DFT results

Q: What does r2SCAN+rVV10 give for monoclinic F5O2Sb3 (P2/c, monoclinic)?
A: The m*h,b is 6.8 m_0 and the mh* (3° from c) is 8.7 m_0.